Computed values

formula  space group  case  functional  remark  result
Pb₆S₅Se  #47  -  CAM-B3LYP  -  calculated largest eigenvalue gap in the neighborhood of the Fermi level 3.272 eV; calculated electronic gap between occupied and empty levels 3.272 eV
CsSrCl3  P4/mbm  Br substituting for Cl (2-fold site), 1 in 18  M05-2X  -  calculated largest eigenvalue gap in the neighborhood of the Fermi level 8.789 eV; calculated electronic gap between occupied and empty levels 8.789 eV
SrMg₅Bi₄  #164  neutral Mg vacancy (VMg) (6-fold site), 40 atoms per supercell, pure elements as reference  HSE  doubtful: it includes the strain energy of another functional's geometry  formation energy E_f 1.82 eV
Ni₃Al₂  #43  Pd incorporated on the Ni sublattice (PdNi) (site 1 of 2), sublattice concentration 1/18  DFT-LDA  -  average DOS within approximately ±0.4 eV of the Fermi level 0.605 states/eV per atom
Cu2AlTeSe2  Cmc21  (100) surface, 11.8 Å film  vdW-DF2  -  calculated energy band gap 0.00 eV
Hf₂Ti₇MnNb₂N₁₂  #74  large pair separation  r2SCAN+rVV10  -  average DOS within approximately ±0.4 eV of the Fermi level 0.381 states/eV per atom; spin polarisation near the Fermi level -1.63 %; total spin moment per cell 8.404 Bohr magnetons; highest spin moment of any atom 3.935 Bohr magnetons
MnAl₆  #63  Ag incorporated on the Mn sublattice (AgMn), sublattice concentration 1/6  r²SCAN  -  cell length a 7.470 angstrom; cell length b 6.472 angstrom; c 8.805 angstrom; avg. dopant–NN distance (10 neighbors) 2.672 angstrom; change in average atomic volume 1.723 %
SnZr₂MoS₈  #12  neutral Sn-on-Zr antisite (SnZr), 24 atoms per supercell, pure elements as reference  GGA-PBEsol  -  formation energy E_f 3.50 eV
NbSe2I2  -  neutral Nb vacancy in a sheet, 30-atom cell  SCAN+rVV10  doubtful  total spin moment per cell 0.000 Bohr magnetons; highest spin moment of any atom 0.000 Bohr magnetons
(001) Ag₂In surface  #63  film thickness 4.8 Å  HSE  doubtful  average DOS within approximately ±0.2 eV of the Fermi level 0.411 states/eV per atom
Ga₂BiSbO₈  #65  -  HSE  doubtful: it includes the strain energy of another functional's geometry  formation energy from the elements -1.40 eV/atom
InTe  I4/mcm  Er substituting for In (4-fold site), 1 in 16  r²SCAN  doubtful  total spin moment per cell 2.808 Bohr magnetons; highest spin moment of any atom 2.805 Bohr magnetons
Mo3WPt8  C2/m  -  PET-OMAD-S (machine-learned potential)  -  transverse elastic wave velocity in the polycrystal 2.646 km/s; Debye temperature from elastic wave velocities 357.7 K
PdZnF₆  #148  -  WC  -  calculated lowest direct bandgap 1.617 eV
ordered Cs₂S₀.₅Se₀.₅  #166  neutral Cs vacancy (VCs) (10-fold site), 24 atoms per supercell, pure elements as reference  r²SCAN  -  formation energy E_f 2.70 eV
HfGe₂  #180  -  r²SCAN  -  cell length a 5.103 angstrom; c 7.015 angstrom; theoretical density 10.20 g cm⁻³; nearest-neighbor distance averaged over all atoms 2.757 angstrom; closest atom–atom distance 2.751 angstrom
ScNiAl  #157  Ga incorporated on the Al sublattice (GaAl), sublattice concentration 1/9  HSE  -  energy of substitution -0.11 eV
(010) CaMn₂Bi₂ surface  #11  film thickness 6.1 Å  GGA-PBEsol  not the ground state  electron work function 3.31 eV
CsLiMgS2  C2/m  P substituting for S (5-fold site), 1 in 12  PBEsol+D3(BJ)  doubtful: it includes the strain energy of another functional's geometry  energy of substitution 3.62 eV
Au₄InSb₃  #8  -  r²SCAN  doubtful: it includes the strain energy of another functional's geometry  mixing energy relative to AuSb and AuIn in the P21/m structure 5.014 meV atom⁻¹
LaAu₃Al₃  #59  -  PET-OMat-S (machine-learned potential)  -  volume 19.8 Å³/atom
Nb₃C₂  #167  -  PBEsol+DMFT  -  calculated energy band gap 0.00 eV
Hf₃Si₂  #127  Au incorporated on the Si sublattice (AuSi), sublattice concentration 1/12  r²SCAN  -  energy of substitution 1.41 eV
(112̄0) Ca₄PdAu₂Ag surface  #166  film thickness 10.1 Å  r²SCAN  -  average DOS within approximately ±0.2 eV of the Fermi level 0.591 states/eV per atom